Calculated properties

We ran hybrid DFT (HSE06) on a N interstitial (N_i) in ordered Hf0.5Zr0.5O2 (Pc, no. 7) (polar orthorhombic phase, Hf and Zr in alternate (001) planes, charge +2, spin 1/2, about C1 symmetry, nucleus: Hf with 7 O at 1.97 to 2.27 Å and 1 N at 2.37 Å, 2.37 Å from the atom with the most spin) (remark: the isotropic part lacks core polarization) and found that its principal ¹⁷⁷Hf hyperfine value (smallest in size) is -4.43 MHz, its principal ¹⁷⁷Hf hyperfine value (middle in size) is -10.6 MHz and its principal ¹⁷⁷Hf hyperfine value (largest in size) is -12.1 MHz.
When an O atom (bonded to 2 In and 1 Zn at 1.92 to 2.14 Å) in a-InGaZnO4 obtained at a quenching rate of 270 K ps⁻¹ (defect-free, melt-quenched sample 1) is calculated with HSE06 on r2SCAN geometries (remark: such values missed their lab check; a learned potential made the glass), the quadrupole coupling C_Q of ¹⁷O is 5.33 MHz.
When Cl_Co in CoSi(100) (Co/Si-terminated, site depth 4.3 Å) is calculated with rev-vdW-DF2 (remark: this method missed its lab check on pure metals; the clean slab may be magnetic; metastable, as a structure with a displaced host atom lies lower), the substitution energy (Cl taken from gaseous HCl minus ½ H2, Co returned to ferromagnetic solid Co) is 6.35 eV.
When (1-ethyl-1,4-cyclohexadiene)(ethylbenzene)ruthenium adsorbed on a full inhibitor layer of trimethoxy(propyl)silane (bound by Si(nPr)(OMe)3 + H* → SiC5H13O2* + CH4O; 2.8 per nm²) on a-SiO2 with a surface OH coverage of 4.1 per nm² (simulation cell cross-section 1.45 nm²) is calculated with transition-state theory on optB88-vdW//r2SCAN+rVV10 (remark: not checked against measurements; crowded by its periodic images; one patch of a glass that a learned potential made; the slab has a lower form; with estimated vibrations), the log10 of the rate constant of molecular desorption in s⁻¹ (150 °C) is 9.6, the log10 of the rate constant of molecular desorption in s⁻¹ (250 °C) is 11.4 and the log10 of the rate constant of molecular desorption in s⁻¹ (350 °C) is 12.6.
When polar orthorhombic (Pca21) ZrO2 ((111) film at +2% biaxial strain) is calculated with r2SCAN+rVV10, the effective coordination number of Zr is 6.6, the mean bond length of Zr is 2.155 Å, the effective coordination number of O is 3.4 and the mean bond length of O is 2.155 Å.
When one I atom in Ru(0001) (substitutional site, top surface layer) (I displaced from the lattice site after relaxation) is calculated with BEEF-vdW on rescaled rev-vdW-DF2 geometries (remark: the same calculation in rev-vdW-DF2 missed its lab check on pure metals), the substitution energy (I taken from gaseous HI minus ½ H2, Ru returned to solid Ru) is -0.87 eV and the segregation energy (from the like site 4.2 Å deep, negative if this site is favored) is -4.52 eV.
When wurtzite Al0.75Sc0.25N with Ti on 18.8% of the cation sites and compensating vacancies on 6.25% of the cation sites (stress-free, one quasi-random Al24Sc12Ti9N48 cell) is calculated with r2SCAN+rVV10, the density is 3.507 g/cm³, the effective polar phonon frequency (perpendicular to c) is 595 cm-1 and the effective polar phonon frequency (along c) is 383 cm-1.
When a free-standing HfO2 slab (parent phase: monoclinic P21/c, orientation: (111), cation layers: 3) (49 Å² surface cell, 4 H2O added to each of the top and bottom faces) is calculated with r2SCAN+rVV10 (remark: not checked against measurements), the mean bond length of OH bound to 2 cations (at the surface) is 2.14 Å, the mean Bader charge of OH bound to 2 cations (at the surface) is -0.69 e, the mean bond length of H2O bound to 1 cation (at the surface) is 2.37 Å and the mean Bader charge of H2O bound to 1 cation (at the surface) is 0.02 e.
When layered hexagonal (held flat) GaN with Ca on 8.33% of the cation sites and Hf on 8.33% of the cation sites (stress-free, one quasi-random Ga40Ca4Hf4N48 cell) is calculated with r2SCAN+rVV10, the effective coordination number of N is 3.7 and the mean bond length of N is 1.990 Å.
When the reaction Mo(PF2)2(PF3)3* → Mo(PF2)2(PF3)2* + PF3* on Mo(110) is calculated with harmonic transition-state theory on r2SCAN+rVV10//rev-vdW-DF2 (remark: the same calculation in rev-vdW-DF2 missed its lab check on barriers; the barrier may be too low, as DFT didn't follow the whole path), the log10 of the backward rate constant in s⁻¹ (300 °C, per site at unit coverages) is 4.3.
When an extra Mg atom in amorphous Zr2Al2O7 (Fermi level at mid-gap) is calculated with DD-PBE0 on r2SCAN geometries (remark: not checked against measurements; a learned potential made the glass), the most stable charge state is 2 e.
We ran PBE0-D3(BJ)//ωB97X-D3(BJ) on dissociative electron attachment to gas-phase RuHF3 yielding F⁻ and RuHF2 (remark: not checked against measurements; a ground state's spin is unsure) and found that its thermochemical threshold energy at 0 K is -0.19 eV.